First-principles data

Q: What does DFT-HSE06 give for the point defect Cd_{In} in InGaZnO4 in R3m, #160 (1 out of 4)?
A: The calculated largest spacing between adjacent energy levels near the Fermi level is 2.419 eV, the calculated energy separation between the highest filled and lowest empty states is 0.000 eV, the total spin moment per cell is 1 μ_B and the maximum local spin moment is 0.177 μ_B.
As measured, undoped InGaZnO4 (R-3m) has a band gap of 3.5 eV (single crystal).

Task: estimate the AM05 result for Ca substituting for Ti in TiCr2 in Fd-3m (1 in 8).
Answer: DOS within ~0.4 eV of EF 0.919 states/eV per atom

Q: What does MACE-MPA-0 (machine-learned potential) give for GeO2(010) surface in Pna21, #33 (film 7.2 angstroms in thickness)?
A: The γ_surf is 1.32 J m⁻².

Task: estimate the HISS result for Mg2GeSiN4(110) surface in Pmn21, #31 (film 8.4 angstroms in thickness).
Answer: electron affinity (EA) 1.92 eV